Calculated properties

At the DFT (PBEsol) level, Cs$_{2}$MoBr$_{5}$I (space group No. 107) (-2.25% biaxial strain in the (001) plane) shows a mean atomic volume of 33.8 Å³/atom.